First-principles data

| Formula | Symmetry | Method | B_0 [GPa] |
|---|---|---|---|
| trigonal Ca2LaPI4 | P3m1, no. 156 | r2SCAN | 13 |
| orthorhombic BeSiN2 | Pna2_1, no. 33 | r2SCAN | 229 |
| monoclinic BiRe2O6 | C2/c, no. 15 | r²SCAN+rVV10 | 166 |
| rhombohedral ThZnAsN | R-3m, no. 166 | r²SCAN+rVV10 | 109 |
| LiSi2N3 | Cmc21 | r2SCAN | 169 |
| cubic LuScCu4 | F-43m, no. 216 | r2SCAN | 111 |
| tetragonal NaAc5Se8 | I-4, no. 82 | r²SCAN+rVV10 | 58 |
| cubic LiTi4S8 | F-43m, no. 216 | r2SCAN | 60 |